Computed values

With DFT-HSE06, we obtain for B3AlN3Sb (Pm) (remark: doubtful: it includes the strain energy of another functional's geometry) a formation enthalpy of -0.29 eV atom⁻¹.
Calculations on Ru5Cu2Ni (R-3m, rhombohedral) with MACE-MPA-0 (machine-learned potential) yield a formation enthalpy of 0.38 eV atom⁻¹.